Calculated properties

Within r²SCAN, Fe1 Sn2 Zr6 (P$\bar{6}$2m, #189) is found to have an absolute local spin moment on Fe including SOC of 1.81 Bohr magnetons.
Au4 P2 Sr3 (C2/m, #12) was studied in r²SCAN (remark: metallic, and in good metals electrons carry most of the heat), where its B/G ratio equals 1.99, its v$_l$ equals 3.63 km s⁻¹, its shear wave velocity equals 1.99 km s⁻¹, its average sound velocity equals 2.22 km s⁻¹, its Debye characteristic temperature equals 229 K and its minimum lattice thermal conductivity κ$_{min}$ equals 0.51 W m⁻¹ K⁻¹.
Hf3 In3 Nb2 (Immm, #71) was studied in r²SCAN, where its average imaginary part of the interband relative permittivity (800–2500 nm) equals 38.
Within r2SCAN+U+rVV10 shifted to the HSE06 gap, CrF$_3$·2H$_2$O (P2$_1$/c, #14) is found to have a static refractive index n(0) of 1.53, a high-frequency dielectric constant of 2.35, a real part of the complex refractive index at 589 nm of 1.54, a birefringence Δn at long wavelengths of 0.056, a double refraction for 589 nm light of 0.057 and a V-number of 67.
Al5 Ca1 Zn2 (Immm, #71) was studied in r²SCAN, where its colour parameter L* equals 87, its CIELAB a* equals -2, its CIE 1976 b* coordinate equals -3 and its CIELAB chroma C* equals 4.
Measurements on Cu2 Fe1 Ge1 S4 (tetragonal, I-42m) find a density of 4.25 g/cm³ (experimental density). Within r²SCAN, Cu2 Fe1 Ge1 S4 (Pmn2$_1$, #31) is found to have a distance to the convex hull of 9 meV atom⁻¹, an atomisation energy per atom of 3.98 eV per atom and a D$_{calc}$ of 4.31 g/cc.
Within r²SCAN, Ag2 Ca2 Sn2 Sr1 (R$\bar{3}$m, #166) is found to have an absolute value of the nuclear quadrupole coupling constant of calcium of 0.699 MHz, a highest nuclear quadrupole resonance frequency of calcium of 0.150 MHz, a principal EFG component V$_{zz}$ at the Ag site of 15.5 ×10²¹ V/m², an asymmetry parameter η of the Ag EFG tensor of 0.00, a principal EFG component V$_{zz}$ at the Sn site of 0.91 ×10²¹ V/m² and an asymmetry parameter η of the Sn EFG tensor of 0.00.
Y6RhTe5 (C2/m) was studied in r2SCAN+rVV10, where its Fermi-level DOS projected onto Y 4d orbitals (per eV per Y atom) equals 0.71, its Fermi-level DOS projected onto Rh 4d orbitals (per eV per Rh atom) equals 0.13, its Fermi-level DOS projected onto Te 5s orbitals (per eV per Te atom) equals 0.005 and its Fermi-level DOS projected onto Te 5p orbitals (per eV per Te atom) equals 0.073.
Within r2SCAN+rVV10, Ba1 O1 (P6$_3$/mmc, #194) is found to have an average atomic basin volume of barium from Bader analysis of 28.6 Å^3 and an average atomic basin volume of oxygen from Bader analysis of 20.4 Å^3.
Within r2SCAN shifted to the HSE06 gap, Au1 Na3 O1 (Pm$\bar{3}$m, #221) is found to have an optical absorption coefficient for vertical transitions at a wavelength of 589 nm of 6.1 per μm and an ideal solar cell efficiency η (thickness L = 0.5 μm, direct absorption) of 26.4 %.
Within r²SCAN, O8 Te1 Ti3 (P1, #1) is found to have an average electron effective mass of 4.70 m_0.
Within r2SCAN+rVV10, Cl4 Na1 Nb1 O1 (C2, #5) is found to have an electron effective mass parallel to the layers of 1.4 m_0, an electron density-of-states effective mass of 4.2 m_0, an effective density of states in the conduction band at 300 K of 2.2e+20 cm^-3, a spacing of the two lowest CBs of 0.38 eV, a hole effective mass of 3.2 m_0 and a hole eff. mass (in-plane) of 2.4 m_0.